* chlorine-doped β-Ga2O3 (C2/m) at a doping level of 6.3×10²⁰ cm⁻³ (1.11% of the oxygen sites), periodic array of neutral dopants, site beside 3 Ga (1 of them tetrahedral), at the undoped r2SCAN lattice: DFT (r2SCAN) (remark: the same calculation in HSE06 missed its lab check) Δm*_opt/m*_opt due to SOC (rigid-band undoped host, same electron count) 0.0 %
* Sn adatom on free-standing 1L 1H-TaS2 with one top-face S atom exchanged for O: RPBE on rev-vdW-DF2 geometries (remark: the same calculation in r2SCAN+rVV10 missed its lab check) Eb at the lowest-energy site, relative to the free atom (positive = bound) 3.10 eV, ΔETS for atom permeation, referenced to the gas-phase atom 2.30 eV, lowest-energy-site energy with respect to an adatom on the pristine monolayer 0.02 eV, transition-state energy of through-layer migration, adatom on the pristine layer as reference 5.42 eV
* sphalerite-structure GaN:(Sr,Sn) with 25 at.% Sr and 25 at.% Sn relative to all cations, stress-free, one quasi-random Ga24Sr12Sn12N48 cell: DFT (PBEsol) (remark: not checked against measurements) a lattice parameter 4.867 Å
* BCl3 on the (321) surface of molybdenum: optB88-vdW//rev-vdW-DF2 (remark: the same calculation in rev-vdW-DF2 missed its lab check on binding energies; some starts fell apart, so it may be short-lived) harmonic ΔG_ads at 200 °C, 10 Pa -1.10 eV, harmonic ΔG_ads at 300 °C, 10 Pa -0.85 eV, harmonic ΔG_ads at 400 °C, 10 Pa -0.61 eV
* a free-standing (100) film of 6 cation layers cut from antipolar orthorhombic (Pbca) HfO2, indexed on a 10.0 × 5.2 × 5.0 Å cell, bare: PBEsol on r2SCAN+rVV10 geometries (remark: not checked against measurements) γ_surf (mean of both faces) 1.9 J m⁻², E − E(bulk monoclinic P21/c) 575.3 meV per cation, E_rel of the parent crystal (reference: bulk monoclinic P21/c) 42.3 meV per cation, absolute value of the vacuum-level discontinuity across the film 0.00 eV
* amorphous indium gallium zinc oxide with an atomic ratio of In:Ga:Zn = 1:2:1, Zn atom (neighbours O at 1.94, 1.94 and 1.96 Å; H at 1.74 Å; nearest metal Zn at 3.14 Å; 1.74 Å from the defect) at an O vacancy holding one H (charge +1; as H on metal; the missing O was bonded to 1 In, 2 Ga and 1 Zn; nearest metals Zn at 1.9 Å, In at 2.0 Å, Ga at 2.4 Å, Ga at 2.9 Å and Ga at 3.2 Å): r2SCAN ΔSCF (remark: not checked against measurements; a learned potential made the glass; includes a lasting rearrangement of the glass; without the cell's charged background, about 0.2 eV higher per unit of positive charge) core-electron binding energy shift ΔCEBE of Zn 2p from the Zn mean in the defect-free film -0.27 eV
* t-ZrO2 (110) slab in vacuum (P42/nmc, 6 cation layers), indexed on a 3.6 × 3.6 × 5.2 Å cell, 1×2 cell, bare, held to its symmetry: r2SCAN+rVV10 (remark: not checked against measurements) E_rel of the parent crystal (reference: bulk monoclinic P21/c) 60.9 meV per cation
* amorphous SiO2 with 4.1 Si-CH3 per nm², band of the symmetric Si-C stretch of CH3 bonded to Si (mixed with the rock of CH3 bonded to Si; motion of the slab's own bonds; one mode per cell), 1.5 nm² cell: DFT (PBEsol) (remark: such values missed their lab check in r2SCAN+rVV10; one small patch, and a learned potential made the glass; less sure, as it couples to atoms that were held) wave number (harmonic) 677 1/cm
* the reaction Ti(NH3)CpCl3* → Ti(NH3)CpCl2* + Cl* on N/Ti-terminated TiN(100): optB88-vdW//rev-vdW-DF2 (remark: the same calculation in rev-vdW-DF2 missed its lab check) intrinsic activation energy of the surface step, from the adsorbed reactant 0.54 eV
* GaF3 (bulk) (R-3c), etch reaction GaF3(s) + NH3(g) → GaF3(NH3)(g): rev-vdW-DF2//r2SCAN+rVV10 (remark: only r2SCAN+rVV10 has a lab check's verdict) overall reaction energy, normalized per atom removed 0.67 eV
* chlorine at the symmetric [-111] tilt boundary Σ7 (321) of fcc copper, 1.05 solute atoms per nm²: RPBE (remark: the same calculation in r2SCAN missed its lab check) ΔE_seg of the lowest-energy segregation site vs. the most stable bulk Cu site (negative = favourable) -0.85 eV
* fluorinated α-Al2O3(0001), with 15.3 F per nm², reaction AlCl2* + F* + HCl(g) → AlCl3* + HF(g) at a top Al atom (originally bonded to 3 O and 3 F), 1.37 nm² cell: r2SCAN+rVV10 (remark: not checked against measurements; a state may be metastable) ΔE of ligand uptake 1.44 eV